First-principles data

r²SCAN gives Au migration by the vacancy mechanism in Hf (P63/mmc) (on Hf's site, paired with a vacancy of Hf) a magnetic moment of the gold atom in the minimum-energy configuration of 0.01 Bohr magnetons, a defect relaxation volume in the ground state of -15.7 Å^3 and a shortest Au-Hf distance in the lowest-energy state of 3.02 Å. r²SCAN predicts that Au migration by the interstitial mechanism in TaB2 (P6/mmm) has a magnetic moment of the gold atom in the minimum-energy configuration of 0 Bohr magnetons, a defect relaxation volume in the ground state of 28.8 Å^3, a shortest Au-B distance in the lowest-energy state of 2.04 Å and a shortest Au-Ta distance in the lowest-energy state of 2.62 Å.